Simulation summary

WNbRuCu in P2/m; HSE06 hybrid DFT; lowest optical phonon at the zone centre (negative if imaginary): 71.20 cm⁻¹
HgMn₃STe₃ in Amm2, #38; DFT (PBEsol) (remark: not the ground state); energy of formation: 0.00 eV/atom
ZrNbMo4 in P-3m1, on the lattice of WNbMo4; r2SCAN meta-GGA; lowest optical phonon at the zone centre (negative if imaginary): 179.0 cm⁻¹
ScMnRhPt in F4̄3m, #216; MACE-MPA-0 (machine-learned potential); bulk modulus: 159 GPa
LaAuGa₂ in R3̄m, #166, +1.5% biaxial strain parallel to (0001); r2SCAN meta-GGA; volume: 22.5 Å³/atom
Zn₂SSe in P4̄m2, #115, +2.4% biaxial strain parallel to (001); DFT-LDA; energy relative to the unstrained cell: 6.365 meV/atom; mean in-plane stress, positive in tension: 2.104 GPa
CaPb₂SnTe₄ in P2/m, #10; DFT (PBEsol); calculated smallest direct gap: 0.499 eV
La₂MgZnN in P4/mmm, #123; AM05; calculated band gap: 0.00 eV
Al₂Tl₂SSe₃ in P3m1, #156, -1% biaxial strain parallel to (0001); HISS; calculated smallest direct gap: 1.941 eV; energy relative to the unstrained cell: 1.893 meV/atom; mean in-plane stress, positive in tension: -1.355 GPa
Sn₅SSe₂Te₂ in R3m, #160; DFT (PBEsol) (remark: without LO-TO splitting); top optical phonon: 195 cm-1
CdNiC₂O₆ in R3̄, #148, -1% biaxial strain parallel to (0001); HSE06 hybrid DFT (remark: without LO-TO splitting); top optical phonon: 1469 cm-1
ZnSiN₂ in R3m, #160, -1% biaxial strain parallel to (101̄0); r2SCAN+D3(BJ); volume: 10.2 Å³/atom